MACE-MPA-0 (machine-learned potential) gives P at the N position (site 2 of 3) in VBa2N3 (Cmce, no. 64) (1/12 substitution) a substitution energy of 0.84 eV.
r2SCAN gives Se at the N position in MoHfN (P4/nmm, no. 129) (1/8 substitution) (remark: doubtful) a substitution energy of 4.69 eV.
r2SCAN gives Au at the Ni position in CuAl2-type NiTa2 (1/8 substitution) a substitution energy of 0.98 eV.
PBEsol gives As at the Te position in SnHfS2Te2 (Imma, no. 74) (1/8 substitution) a substitution energy of 0.96 eV.